DFT results

lithium bismuth oxide LiBi3O8 (Cmmm), neutral bismuth vacancy by r²SCAN+rVV10 => change of the net moment by a vacancy 0.00 μB
Mg3SiO (P4/mbm) by HSE06 => formation energy -1.0 eV/atom
Ba3C2N4Te (Pnnm) by HSE06 => net magnetic moment 0.0 μB/atom
EuHg23Cd8S32 (P-42m) by r²SCAN+rVV10 => formation energy -0.4 eV/atom
cerium thorium oxide CeThO4 (P63mc) by r²SCAN+rVV10 => formation energy -3.9 eV/atom
platinum cadmium aluminum silicide Pt5Cd2AlSi7 (Cmm2), helium at an interstitial site by r2SCAN => binding energy of one added He atom -1.04 eV, volume that one added He atom takes up 3.3 Å³, change of the cell's net moment with one He atom added 0.00 μB
lead rhodium oxide PbRh4O8 (R-3m), (0001) surface by r2SCAN => surface energy 0.3 J/m2
MnPt intermetallic (Pnma) by r2SCAN => bulk modulus 162 GPa